- InAl3As4 [P-43m], interstitial C, an ordered alloy: HSE distance from the C atom to its nearest neighbour, Al (charge +1) 1.88 Å, distance from the C atom to its nearest neighbour, As (charge 0) 1.93 Å, distance from the C atom to its nearest neighbour, Al (charge -1) 1.91 Å, distance from the C atom to its nearest neighbour, Al (charge -2) 1.92 Å